CHGNet 0.3.0 (machine-learned potential) run on orthorhombic VRuO4 in Cmmm, orthorhombic (remark: doubtful: it relaxed to a cell whose proportions differ from the given one's by over 8%) finished: shear modulus (VRH average) = 47.03 GPa, Hill-averaged Young's modulus = 129.8 GPa, Hill-averaged Poisson ratio = 0.380, aggregate compressional wave velocity V_P = 6.578 km/s, polycrystalline shear wave velocity = 2.895 km/s, Debye temperature from elastic constants = 442.2 K
SevenNet-l3i5 (machine-learned potential) run on rhombohedral In3B2As5 in R3m, rhombohedral finished: lowest Γ-point phonon frequency excluding acoustic modes (imaginary reported as negative) = 19.17 1/cm
GGA-PBEsol run on trigonal TlSbTeO6 in P312, trigonal, -2% biaxial strain parallel to (0001) finished: computed band gap E_g = 1.94 eV
rVV10 run on triclinic ZrTeSe2S2 in P-1, triclinic (remark: without LO-TO splitting) finished: highest phonon wavenumber at q = 0 (without LO–TO splitting) = 277 1/cm
r2SCAN-L run on trigonal LaZrCo2Ge2 in P-3m1, trigonal finished: electronic density of states near the Fermi level (within about 0.2 eV) = 0.630 states/eV per atom
GGA-PBEsol run on monoclinic La2Hf2O7 in C2/m, monoclinic finished: V/N = 17.8 Å³/atom
v2-sregTM run on trigonal MgHg2ZnTe4 in P3m1, trigonal finished: CBM effective mass = 0.05 m_0
r²SCAN run on hexagonal ZrMoSi in P-62m, hexagonal finished: electronic density of states near the Fermi level (within about 0.2 eV) = 1.054 states/eV per atom
HSE run on rhombohedral Ge5SSe2Te2 in R3m, rhombohedral, +1% biaxial strain parallel to (0001) finished: computed direct band gap = 0.845 eV, energy relative to the unstrained structure = 1.477 meV per atom, average in-plane stress (σ_xx + σ_yy)/2 (tensile > 0) = 0.968 GPa
r²SCAN run on 2H-CuAlO2 in P6_3/mmc, hexagonal, -1.5% strain applied along the [1-100] axis finished: lowest Γ-point phonon frequency excluding acoustic modes (imaginary reported as negative) = 77.04 1/cm, mean κ_lat (T = 300 K) = 69.33 W/(m K), κ_L perpendicular to c at 300 K = 62.48 W/(m K), c-axis phonon thermal conductivity κ_ph at T = 300 K = 83.02 W/(m K), directionally averaged lattice thermal conductivity at 300 K without isotope scattering = 70.40 W/(m K) [experiment: unstrained CuAlO2 (delafossite, R-3m): thermal conductivity = 3.5 W/(m K) (298 K, bulk material), thermal conductivity = 3.5 W/(m K) (298 K)]
r²SCAN run on hexagonal Ag5In in P-6m2, hexagonal finished: bulk resistivity at room temperature = 5.1 μΩ·cm
GGA-PBEsol run on trigonal InAl5As3Sb3 in P3m1, trigonal, -1% biaxial strain parallel to (11-20) finished: lowest Γ-point phonon frequency excluding acoustic modes (imaginary reported as negative) = 31.44 1/cm